Simulation summary

monoclinic HfO$_2$ (space group P2$_1$/c), complex formed by a Ba substitutional on Hf and a C substitutional on O (Ba$_{Hf}$–C$_{O}$), charge +2, on the O site with 3 Hf at 2.04 to 2.14 Å, atom: Ba with 8 O at 2.36 to 3.18 Å, part of the defect / HSE06 ΔSCF on r²SCAN geometries (remark: such values missed their lab check, which had only other elements) / ΔE$_B$(Ba 3d) relative to Ba_Hf (q = -2) 2.12 eV
amorphous SiO$_2$ surface carrying 4.1 × 10¹⁴ OH/cm², those unreacted O-H bonds that were held in place (2 per cell) around the step O-H* + Si(nPr)(OMe)3 → O-Si(OMe)3* + C3H8, slab model with a cell area of 1.5 nm² / finite-field PBEsol (remark: not checked against measurements; one small patch, and a learned potential made the glass; the product may have lower forms; each bond is taken as a local mode) / total infrared stretching intensity after the reaction step, polarised perpendicular to the surface 12 km/mol
θ-Al$_2$O$_3$ (space group C2/m), complex formed by a C substitutional on O and an O vacancy (C$_{O}$–V$_{O}$), at the global minimum of its migration energy profile / DD-r²SCAN (remark: a rival form or path lies close; not checked against measurements) / trace of the relaxation volume tensor for q = -2, E$_F$ at the VBM 8.3 Å³ / Ω$_{rel}$ for q = -2 with E$_F$ at the conduction-band minimum -6.1 Å³
GaN, complex formed by the N self-interstitial and the N self-interstitial (N$_{i}$–N$_{i}$), charge +1, C1 symmetry, local vibrational mode: the 2nd highest of 7, shared by the defect's N and N / HSE06 at r²SCAN's lattice / harmonic vibrational frequency 1272 cm^-1